{"formula": "NbON", "sg": "I41md, tetragonal", "xc": "DFT (r2SCAN)", "electronic contribution to the dielectric constant": 8.02}
{"formula": "Cs2AgPS4", "sg": "C2, monoclinic", "xc": "DD-r2SCANH with spin-orbit coupling", "minimum direct energy gap less the fundamental gap with the dielectric-dependent hybrid DD-r²SCANH [eV]": 0.14}